First-principles data

Within PBEsol+D3(BJ), OsYNaH6 [F-43m] is found to have a minimum optical phonon frequency ω_min at the Γ point (imaginary modes negative) of 170.1 1/cm, a direction-averaged optical dielectric constant of 5.493, a static refractive index n(0) averaged over directions of 2.344 and a birefringence Δn (ne − no) of 0.000. Within PBEsol, RbLiO2 [P63/mmc] is found to have a minimum optical phonon frequency ω_min at the Γ point (imaginary modes negative) of -129.2 1/cm, a direction-averaged optical dielectric constant of 3.032, a static refractive index n(0) averaged over directions of 1.741 and a birefringence Δn (ne − no) of 0.175. RhZr2Mg [P4mm] (at 6 GPa) was studied in r2SCAN, where its minimum optical phonon frequency ω_min at the Γ point (imaginary modes negative) equals 135.4 1/cm. In4P2AsSb [P3m1] was studied in PET-OMat-S (machine-learned potential), where its minimum optical phonon frequency ω_min at the Γ point (imaginary modes negative) equals 28.55 1/cm, its Tr(κL)/3 at 300 K equals 7.036 W/m·K, its κ_lat ⊥ c at 300 K equals 7.755 W/m·K, its phonon thermal conductivity along the c-axis at 300 K equals 5.599 W/m·K and its isotropic average of the lattice thermal conductivity tensor at 300 K in the absence of isotopic disorder equals 7.051 W/m·K. Within PBEsol, Ta2ZrC [P63/mmc] is found to have a minimum optical phonon frequency ω_min at the Γ point (imaginary modes negative) of -66.34 1/cm. SrMg5P4 [P-3m1] was studied in PET-OMat-S+D3(BJ) (machine-learned potential), where its minimum optical phonon frequency ω_min at the Γ point (imaginary modes negative) equals 89.44 1/cm, its Tr(κL)/3 at 300 K equals 2.829 W/m·K, its κ_lat ⊥ c at 300 K equals 2.956 W/m·K, its phonon thermal conductivity along the c-axis at 300 K equals 2.575 W/m·K and its isotropic average of the lattice thermal conductivity tensor at 300 K in the absence of isotopic disorder equals 2.855 W/m·K. Within HSE12s, ZnAuPd [I4mm] (remark: doubtful: it relaxed to a cell whose proportions differ from the given one's by over 8%) is found to have a minimum optical phonon frequency ω_min at the Γ point (imaginary modes negative) of 101.0 1/cm. 2H delafossite AlCuO2 (+2% biaxial strain in the (11-20) plane) was studied in PBEsol, where its minimum optical phonon frequency ω_min at the Γ point (imaginary modes negative) equals 80.70 1/cm, its Tr(κL)/3 at 300 K equals 47.12 W/m·K, its κ_lat ⊥ c at 300 K equals 41.52 W/m·K, its phonon thermal conductivity along the c-axis at 300 K equals 58.30 W/m·K and its isotropic average of the lattice thermal conductivity tensor at 300 K in the absence of isotopic disorder equals 47.67 W/m·K. When unstrained AlCuO2 (delafossite, R-3m) is measured, the thermal conductivity is 3.5 W/(m K) (298 K, bulk material) and the thermal conductivity is 3.5 W/(m K) (298 K). Ag2GeSiTe4 [Fmm2] was studied in r2SCAN, where its minimum optical phonon frequency ω_min at the Γ point (imaginary modes negative) equals 33.39 1/cm. Within PET-OMAD-S (machine-learned potential), tetragonal WO3 [P4/ncc] (+3% uniaxial strain along [110], other dimensions held) is found to have a minimum optical phonon frequency ω_min at the Γ point (imaginary modes negative) of -246.8 1/cm. ZrNb3C4 [Pm-3m] was studied in LDA, where its minimum optical phonon frequency ω_min at the Γ point (imaginary modes negative) equals 211.4 1/cm. Within Stillinger-Weber (force field), Zn3HgSeTe3 [Pmm2] is found to have a minimum optical phonon frequency ω_min at the Γ point (imaginary modes negative) of 46.54 1/cm. Within PBEsol, In2Sc3N5 [R3m] is found to have a minimum optical phonon frequency ω_min at the Γ point (imaginary modes negative) of 51.46 1/cm, a direction-averaged optical dielectric constant of 6.976 and a static refractive index n(0) averaged over directions of 2.641. Within HSE06, Sc2RuCo [P4/mmm] is found to have a minimum optical phonon frequency ω_min at the Γ point (imaginary modes negative) of 159.6 1/cm. Within PBE0, CoAgCuBr4 [I-4] is found to have a minimum optical phonon frequency ω_min at the Γ point (imaginary modes negative) of 36.34 1/cm. Within SevenNet-l3i5 (machine-learned potential), BaMg2S3 [Immm] is found to have a minimum optical phonon frequency ω_min at the Γ point (imaginary modes negative) of 63.72 1/cm.